Computed values

According to r2SCAN meta-GGA, Mg₂CdH₆ (Fm3̄m, No. 225) (lattice parameters set to Mg₂FeH₆ values) has a ⟨d_NN⟩ of 1.946 Å and a mean distance between the cadmium site and the 6 closest atoms of 1.861 Å.